DFT results

Formula & Symmetry & Method & Result \\
\hline
HoIrIn & P-62m & r2SCAN & Fermi-level density of states 0.59 per eV per atom \\
TiVN & P21/c & r2SCAN & C_abs/V of a small sphere in water (400–700 nm) 12 μm²/μm³; C_abs/V of a small sphere in water (700–1350 nm) 4.4 μm²/μm³ \\